Crystal & Symmetry & Case & Theory & Remark & Result \\
\hline
CuAu-ordered copper gallium disulfide & - & - & ensemble Monte Carlo (on r²SCAN's valleys corrected by HSE06) & - & v$_{drift}$ (electrons, F = 100 kV/cm) 1.28 10⁷ cm/s \\
HgGa$_{2}$Se$_{2}$ (mercury gallium selenide) & R$\bar{3}$m & - & ensemble Monte Carlo (on r²SCAN's valleys corrected by HSE06) & - & v$_{drift}$ (electrons, F = 100 kV/cm) 0.58 10⁷ cm/s \\
Li2MgSe2 & R3m & bands: hse06, direction: fastest, kelvin: 300, field: 100, length: 50, deformation: 0.5 & ensemble Monte Carlo (on r²SCAN's valleys corrected by HSE06, with an input set by hand) & with an input chosen by hand & v$_{drift}$ (electrons, F = 100 kV/cm) 0.96 10⁷ cm/s; mean electron energy ⟨E⟩ (F = 100 kV/cm) 0.081 eV; electron ⟨v⟩ over the first 50 nm travelled at F = 100 kV/cm 0.92 10⁷ cm/s; electron drift mobility in the field direction from Monte Carlo simulation 130 cm²/(V s) \\
Li2GeSe3 & Amm2 & - & ensemble Monte Carlo (on r²SCAN's valleys corrected by HSE06) & with couplings borrowed from higher states & v$_{drift}$ (electrons, F = 100 kV/cm) 1.15 10⁷ cm/s \\
ordered CuBSe$_{1.5}$S$_{0.5}$ & C2 & - & ensemble Monte Carlo (on r²SCAN's valleys corrected by HSE06) & - & v$_{drift}$ (electrons, F = 100 kV/cm) 1.14 10⁷ cm/s \\
Li2Cd3GeTe3Se2S & P1 & - & ensemble Monte Carlo (on r²SCAN's valleys corrected by HSE06) & - & v$_{drift}$ (electrons, F = 100 kV/cm) 0.96 10⁷ cm/s \\
ordered Ge$_{0.75}$Si$_{0.25}$S$_{2}$ & P$\bar{4}$m2 & - & ensemble Monte Carlo (on r²SCAN's valleys corrected by HSE06) & - & v$_{drift}$ (electrons, F = 100 kV/cm) 1.25 10⁷ cm/s \\
InAl4P5 & I-4 & - & ensemble Monte Carlo (on r²SCAN's valleys corrected by HSE06) & - & v$_{drift}$ (electrons, F = 100 kV/cm) 1.30 10⁷ cm/s \\